First-principles data

Compound  System  Theory  Remark  Result
amorphous SiO₂ with 4.1 F atoms/nm²  surface O atom (bonded to Si, and to Al of the adsorbate; 2.1 Å below the adsorbate-free surface's top heavy atom) beside reacted AlMe2Cl (split into CH3AlCl (on O) and CH3 (on Si)), coverage = 0.69/nm2  r2SCAN ΔSCF on r2SCAN+rVV10 geometries  its lab check passed, but had no case like this; one small patch, and a learned potential made the glass; the surface is metastable, as it has a lower form; other products may be lower  O 1s binding energy (referenced to the vacuum level of the adsorbate-free surface, calibrated to one measured line) 537.37 eV; O 1s binding energy shift relative to the substrate peak -1.43 eV; initial-state O 1s chemical shift referenced to the substrate signal -1.18 eV; O 1s core-level shift from the substrate line (final-state part only) -0.25 eV
HfO₂(1̄11) (monoclinic, hydroxylated, 2.3 terminal OH nm⁻² + 2.3 bridging OH nm⁻²)  O atom (bonded to H and C; donating an H bond to O) of intact adsorbed EtCOOH, coverage = 0.76/nm2  HSE06 ΔSCF on r2SCAN+rVV10 geometries  its lab check passed, but had no case like this; at best metastable, as a reacted form is lower  O 1s binding energy (referenced to the vacuum level of the adsorbate-free surface, calibrated to one measured line) 538.19 eV; O 1s binding energy shift relative to the substrate peak 2.99 eV
amorphous Al₂O₃ with 7.2 OH groups/nm²  O atom (bonded to H and C; accepting an H bond from O, donating an H bond to O) of intact adsorbed tBuCOOH, coverage = 0.90/nm2  PBEsol ΔSCF on r2SCAN+rVV10 geometries  one small patch, and a learned potential made the glass; the surface is metastable, as it has a lower form  O 1s binding energy (referenced to the vacuum level of the adsorbate-free surface, calibrated to one measured line) 539.06 eV; O 1s binding energy shift relative to the substrate peak 3.02 eV